BaSrMg3O5 (Imm2) was studied in PBEsol, where its average ε∞ equals 3.974 and its orientationally averaged refractive index in the long-wavelength limit equals 1.994.
BaAu2Bi2 (P21/m) was studied in HSE03+SOC, where its volume per atom equals 29 Å³/atom.
Within MS-PBEl, TiRu3 (Pm-3m) is found to have an average DOS within approximately ±0.2 eV of the Fermi level of 1.159 states/eV per atom and an average band velocity magnitude at EF of 4.375 10⁵ m/s.
Within HSE06, K3In2Br5 (I4/mmm) is found to have a volume per atom of 37 Å³/atom.
Within HSE06, ZrMoSe3Te (P3m1) (at 1 GPa) is found to have a calculated Eg of 0.0 eV.
Within HISS, FeCoNi2 (P4/mmm) (+1% biaxial strain in the (001) plane) (remark: doubtful: it relaxed to a cell whose proportions differ from the given one's by over 8%) is found to have a net magnetic moment μ of 1.7 μB per atom.
La2AlGa (Amm2) (on the lattice of La2AlSi) was studied in r2SCAN, where its average DOS within approximately ±0.2 eV of the Fermi level equals 0.766 states/eV per atom and its average band velocity magnitude at EF equals 2.409 10⁵ m/s.
Within PBEsol, ScAu4Zn3 (P4/mmm) is found to have a formation energy of -0.4 eV per atom.
Within v2-sregTM, Cu2SiS2Se (Imm2) (in the unit cell of Cu2GeS2Se) is found to have a calculated Eg of 0.3 eV.
Within HSE06+D3(BJ), 1T-platinum disulfide is found to have a calculated Eg of 1.2 eV. As measured, PtS2 (P-3m1) has a band gap of 0.95 eV.
BeCuAgGeS4 (I-4) (in the unit cell of BeCuAgGeSe4) was studied in HSE06, where its calculated Eg equals 1.4 eV.
Within r2SCAN, Ga4N2PAs (R3m) is found to have a volume per atom of 16 Å³/atom.